Computed values

A surface O atom (bonded to H and Si, and to Al of the adsorbate; 3.4 Å below the adsorbate-free surface's top heavy atom) beside intact adsorbed AlMe3 on (101) face of alpha-cristobalite SiO2 with 2.4 O-bound trimethylsilyl groups and 2.4 OH groups per square nanometre (adsorbed at an areal density of 0.61/nm²) was studied in r2SCAN+rVV10 (remark: one of several forms of this termination), where its bond length O-H equals 0.97 Å, its bond length O-Si equals 1.67 Å and its bond length O-Al (to the adsorbate) equals 2.01 Å.